Computed values

compound  space group  experiment  functional  remark  formation energy [eV per atom]
GeSi3  Imm2  -  PET-MAD-S 1.6 (machine-learned potential)  -  0.0
Ni2PtFe  Cmmm  -  r²SCAN  doubtful: it includes the strain energy of another functional's geometry  -0.1
InSe  R3m  formation enthalpy = -118 kJ/mol (rhombohedral, 298 K)  optB88-vdW  doubtful: it includes the strain energy of another functional's geometry  -0.5
Mo2WTaGe4Si4  Imm2  -  r²SCAN  doubtful: it includes the strain energy of another functional's geometry  -0.2